DFT results

| Formula | Symmetry | Case | Functional | Density of states within about 0.2 eV of the Fermi level [states/eV per atom] |
|---|---|---|---|---|
| CaCu2In | Pmma | (001) surface, 21.5 Å film | HISS | 0.367 |